DFT results

formula	case	method	remark	⁷¹Ga quadrupolar coupling constant C_Q [MHz]
amorphous In-Ga mixed oxide with a molar In-to-Ga ratio of 1:2	Ga atom (bonded to 5 O at 1.87 to 2.06 Å), pristine structure from quench run 5	r²SCAN with semicore states	such values missed their lab check; a learned potential made the glass	-11.7